Calculated properties

FeNi4Cu3 in P4/mmm
functional: GGA-PBEsol
formation energy per atom: 0.02 eV atom⁻¹

Ta₃Mo₅ intermetallic in R32
functional: GGA-PBEsol
formation energy per atom: 0.01 eV atom⁻¹

niobium molybdenum tin carbide (NbMoSnC) in P-3m1
functional: PET-OMAD-S (machine-learned potential)
formation energy per atom: -0.29 eV atom⁻¹

LaZnSbS in R-3m
functional: GGA-PBEsol
formation energy per atom: -1.13 eV atom⁻¹

FeCo4Zn in C2/m
functional: MACE-MPA-0 (machine-learned potential)
formation energy per atom: 0.02 eV atom⁻¹

Hf₆CrSn₂ intermetallic in P-62m
functional: r²SCAN+rVV10
formation energy per atom: -0.24 eV atom⁻¹

NbWCu₂Rh₂ intermetallic in Imm2
functional: PET-OMat-S (machine-learned potential)
formation energy per atom: 0.04 eV atom⁻¹

SnW₃Se₅Te₃ in P3m1
functional: rVV10
formation energy per atom: -0.03 eV atom⁻¹

calcium lead telluride (CaPb₂Te₃) in Immm
functional: GGA-PBEsol
formation energy per atom: -0.78 eV atom⁻¹

BeHg₂Te₂Se in Cm
functional: GGA-PBEsol
formation energy per atom: -0.16 eV atom⁻¹

β-Cu₃Ti
functional: GGA-PBEsol
formation energy per atom: -0.11 eV atom⁻¹

PdPt₃GeSi₃ in R3m
functional: GGA-PBEsol
formation energy per atom: -0.52 eV atom⁻¹

iron germanide (Fe₅Ge) in P-3m1
functional: r²SCAN
formation energy per atom: -0.06 eV atom⁻¹

RuCo3 in P-6m2
functional: rVV10
formation energy per atom: 0.12 eV atom⁻¹

HfMoSiC3 in P3m1
functional: PET-OMat-S (machine-learned potential)
formation energy per atom: 0.10 eV atom⁻¹

C₆H₆N₂O₂Se in P-1
functional: r²SCAN+D3(BJ)
formation energy per atom: -0.17 eV atom⁻¹